Computed values

1. ScCu4Sn [F-43m]: r2SCAN, for the best-conducting or the mean polarisation (remark: above a zero of ε1 at 0.73 eV that is too damped to count) lowest plasmon energy for the most conductive or the average polarisation 14.08 eV
2. LiPtBi [F-43m]: r2SCAN, for the best-conducting or the mean polarisation (remark: above a zero of ε1 at 3.34 eV that is too damped to count) lowest plasmon energy for the most conductive or the average polarisation 14.38 eV
3. Ba2Au [Pnma]: r2SCAN, for the best-conducting or the mean polarisation lowest plasmon energy for the most conductive or the average polarisation 8.54 eV
4. Ba2SbF2 [I4/mmm]: r2SCAN+rVV10, for the best-conducting or the mean polarisation lowest plasmon energy for the most conductive or the average polarisation 2.13 eV